Computed values

Crystal & Space group & Theory & Remark & Heat of formation [eV atom⁻¹] \\
\hline
IrRhNi2Al4 & P4/mmm & N12 & doubtful: it includes the strain energy of another functional's geometry & -0.9 \\